First-principles data

When single Pd atom on S-deficient freestanding monolayer GaS, one S atom removed from the top surface (where it lands from above, in a periodic sheet of 63 atoms) is calculated with HSE06+rVV10 on r2SCAN+rVV10 geometries, the top filled electronic level, measured from the vacuum level on the side where the atom sits is -6.48 eV and the ε$_{LUMO}$ relative to E$_{vac}$ on the atom's side is -3.47 eV.
When an In atom (bonded to 5 O at 2.08 to 2.29 Å) in a-InGaZnO (In:Ga:Zn = 2:1:1) (defect-free, quenched sample 5) is calculated with r2SCAN with semicore states (remark: such values missed their lab check, which had only other elements; a learned potential made the glass), the QCC C_Q for In-115 is 122 MHz.
We ran r2SCAN+rVV10 on one triplet O2 molecule in amorphous SiBCN with 8% H (modelled as Si28B24N54C8H10) (at one cell's bottleneck, in a ring of 2 Si, 5 B, 2 C and 5 N atoms, centred 1.31 Å from the nearest atom of the undisturbed glass, closest contact O to H 1.96 Å) (remark: not checked against measurements; the glass is a bond-switching model; the search can miss sites where the gas takes an electron or reacts; for the intact gas, which may also react with the glass) and found that its overall permeation barrier along the optimal minimum-energy path (MEP) through the glass, referenced to the isolated gas species is 1.35 eV, its energy barrier for diffusion along the easiest path through the glass (highest point minus lowest-energy site) is 1.70 eV and its zero-point vibrational energy correction to the permeation barrier height is 0.05 eV.
When 3C-SiC (F-43m) with In on 3.12% of the C sites (1.5×10²¹ cm⁻³) (periodic array of neutral dopants, at the undoped r2SCAN lattice, no spin-orbit coupling) is calculated with LAK on r2SCAN geometries (remark: not checked against measurements), the calculated mean energy of the majority-spin In p level in the gap (above the valence band edge) is 1.59 eV, the calculated bottom of the majority-spin In p level in the gap (above the valence band edge) is 1.24 eV, the calculated top of the majority-spin In p level in the gap (above the valence band edge) is 1.87 eV, the occupied fraction of the majority-spin In p-derived defect level in the energy gap is 100 % and the share on In of the majority-spin In p level in the gap is 32 %.
When tetragonal P42/nmc Hf$_{0.5}$Zr$_{0.5}$O$_2$ co-doped with Ta on 6.25% of cation sites and N on 3.12% of anion sites (stress-free, one quasi-random Hf15Zr15Ta2O62N2 cell) is calculated with DFT-LDA (remark: not checked against measurements), the shortest axis of the pseudocubic unit cell is 5.015 Å, the intermediate pseudo-cubic cell parameter is 5.017 Å and the largest pseudocubic lattice parameter is 5.113 Å.
We ran r²SCAN on Hf-doped β-Ga$_2$O$_3$ (C2/m, 2.5% of Ga sites substituted, 9.5×10²⁰ cm⁻³) (periodic array of neutral dopants, site beside 6 O, at the undoped r2SCAN lattice, no spin-orbit coupling) (remark: not checked against measurements) and found that its E$_F$ − E$_C$ (undoped host with the same number of electrons in jellium) is 1.046 eV.
When Sr-substituted polar orthorhombic ZrO$_2$ with Sr on 3.12% of cation sites and 1.56% of the O sites vacant to compensate it ((111) film at +1% biaxial strain, one quasi-random Zr31SrO63 cell) is calculated with GGA-PBEsol (remark: not checked against measurements), the a lattice parameter is 5.288 Å, the b-axis lattice constant is 5.076 Å and the c is 5.109 Å.
We ran r²SCAN on GaAs (F-43m) at a substitutional Mg doping level of 8.1×10²⁰ cm⁻³ (Ga-site dopant fraction x = 3.7%) (periodic array of neutral dopants, at the undoped r2SCAN lattice, no spin-orbit coupling) (remark: not checked against measurements) and found that its conduction valley offset ΔE$_L$ from the band edge (undoped host) is 0.410 eV and its conduction valley shift (E$_L$ − E$_c$)_doped − (E$_L$ − E$_c$)_undoped is 0.009 eV.